First-principles data

DFT-PBEsol predicts that the Ag impurity on the (111) surface of Al (aluminum) (space group No. 225) (Ag dopant occupying a surface Al lattice site at the step foot, one dopant per 8.5 Å step length, non-reconstructed (332) vicinal slab, 13.1 Å terraces, close-packed B-step with a triangular microfacet) has a height above the unrelaxed step edge of -2.05 Å, an offset from the unrelaxed step edge towards the lower terrace of 1.01 Å and a shortest Ag-Al distance of 2.74 Å.
DFT-PBEsol gives the Zn impurity on the (110) surface of Mo (molybdenum) (space group No. 229) (stepped (5 4 $\bar{1}$) surface without reconstruction, 11.5 Å terraces, step edges parallel to [1$\bar{1}$1] and decorated with Zn adatoms 8.1 Å apart) a height above the unrelaxed step edge of -0.16 Å, an offset from the unrelaxed step edge towards the lower terrace of 2.45 Å and a shortest Zn-Mo distance of 2.57 Å.
DFT-PBEsol gives the solute Co on the (100) surface of Cu (space group Fm-3m) (unreconstructed, with the step along [011], on the vicinal (9 -1 1) surface with terraces 11.4 Å wide, one Co per 7.6 Å of step, with Co attached to the step as an adatom) a height above the unrelaxed step edge of -0.21 Å, an offset from the unrelaxed step edge towards the lower terrace of 2.43 Å and a shortest Co-Cu distance of 2.35 Å.
DFT-PBEsol predicts that the Si impurity on the (111) surface of Rh (rhodium metal) (space group No. 225) (Si dopant occupying a surface Rh lattice site at the step foot, one dopant per 8.0 Å step length, non-reconstructed (332) vicinal slab, 12.3 Å terraces, close-packed B-step with a triangular microfacet) has a height above the unrelaxed step edge of -2.14 Å, an offset from the unrelaxed step edge towards the lower terrace of 0.86 Å and a shortest Si-Rh distance of 2.50 Å.
DFT-PBEsol gives adsorbed H* on the (110) facet of NiAl (nickel monoaluminide) (space group No. 221) ((5 4 $\bar{1}$) vicinal without reconstruction, 10.5 Å wide terraces separated by steps running along [1$\bar{1}$1], step-bound H with bonds to 1 edge Ni and 1 Ni at the bottom of the step, H–H spacing 9.9 Å along the step) a height above the unrelaxed step edge of -0.32 Å, an offset from the unrelaxed step edge towards the lower terrace of 1.16 Å and a shortest H-Ni distance of 1.66 Å.